Simulation summary

When the reaction AlH3Cl* → AlH2Cl* + H* on Ir(111) is calculated with RPBE//rev-vdW-DF2 (remark: a bond is so stretched that an adsorbate may be little more than its pieces; no saddle was found on the path), the energy of the proposed path's top above the adsorbed reactant is 0.17 eV. When interstitial Y (Y$_{i}$) in silicon-I (charge +2, spin 1/2, about C3v symmetry, nucleus: Si with 4 Si at 2.35 to 2.36 Å, 6.11 Å from the atom with the most spin, mean of 6 alike) is calculated with HSE06 hybrid DFT (remark: the isotropic part lacks core polarization), the isotropic ²⁹Si hyperfine coupling a is -8.86 MHz and the axial ²⁹Si hyperfine coupling b (A∥ = a + 2b) is -0.45 MHz. When the N_O defect in amorphous InGaZnO$_{4}$ with a low mass density of 5.53 g cm⁻³ (at an O site originally bonded to Ga at 1.88 Å, Zn at 1.96 Å, Zn at 2.03 Å, Zn at 2.12 Å) is calculated with DD-PBE0 (remark: a learned potential made the glass; not checked against measurements, and a related check on crystals missed; a single hole may be bound too weakly; one site in one model; includes a lasting rearrangement of the glass), the transition level below conduction band (+1/0) is 0.81 eV, the transition level below conduction band (0/-1) is 1.58 eV, the transition level above valence band (+1/0) is 2.65 eV and the transition level above valence band (0/-1) is 1.88 eV. We ran r2SCAN meta-GGA on 1/3[$\bar{1}$2$\bar{1}$0](10$\bar{1}$0) slip in beryllia in P6$_{3}$mc (between atomic planes 1.54 Å apart, under 2% tensile biaxial strain in the plane) (remark: not checked against measurements) and found that its unstable stacking fault energy (relaxed only along the normal) is 2741 mJ/m², its fraction of the slip at the energy's maximum (relaxed only along the normal) is 0.5 and its greatest restoring stress (relaxed only along the normal) is 35.32 GPa.